DFT results

* H2_ads → 2 H_ads on Ir(211) (CH2CHCH2 precoverage = 1.8 nm⁻²), 1.09 nm² of surface per periodic cell: harmonic transition-state theory on optB88-vdW//rev-vdW-DF2 (remark: the same calculation in rev-vdW-DF2 missed its lab check on clean surfaces' barriers; it may split as it lands; the saddle is mainly another motion than the bond's breaking) log10(kf/s⁻¹) at 200 °C 9.4, log10(kf/s⁻¹) at 300 °C 9.8, log10(kf/s⁻¹) at 400 °C 10.1
* the reaction Ru(acac)2(CO)2* → Ru(acac)2(CO)* + CO* on Ru(10-15) precovered with 10.6 B per nm², 1.69 nm² cell, acac: acetylacetonate: harmonic transition-state theory on r2SCAN+rVV10//rev-vdW-DF2 (remark: the same calculation in rev-vdW-DF2 missed its lab check on clean surfaces' barriers; the surface itself rearranges; the search may have missed a lower arrangement of the layer; DFT didn't follow the whole path; may be too fast, as any rise to the separated fragments isn't counted) log10(kf/s⁻¹) at 200 °C 5.7, log10(kf/s⁻¹) at 300 °C 7.1, log10(kf/s⁻¹) at 400 °C 8.0, log10 of the reactive sticking coefficient at 300 °C 0.0
* Langmuir–Hinshelwood step cyclo[CCHCHCHCHCH](a) + O(a) → cyclo[CCCHCHCHCH](a) + OH(a) over Rh(100): harmonic transition-state theory on rev-vdW-DF2 (remark: this method missed its lab check on barriers) log₁₀(k1/s⁻¹), forward step, per site with θ = 1 for each adsorbed reactant, T = 200 °C 4.0, log₁₀(k1/s⁻¹), forward step, per site with θ = 1 for each adsorbed reactant, T = 300 °C 5.5, log₁₀(k1/s⁻¹), forward step, per site with θ = 1 for each adsorbed reactant, T = 400 °C 6.6, log10 of the reverse rate constant in s⁻¹ at 300 °C, per site at unit coverages 5.0